First-principles data

compound  case  functional  remark  stable defect charge at EF − EV = 0, with EV that of a-HfO2 [e]  most stable charge state when EF lies at the CBM of a-HfO2 [e]
interstitial H near the a-HfO2/a-Al2O3 interface  1.4 Å into the amorphous Al2O3 from interface 2, bonded to 1 O at charge +1, bonded to 2 Hf at charge -1  HISS  one site in one model; shallow levels aren't counted; its depth differs with its charge  1  -1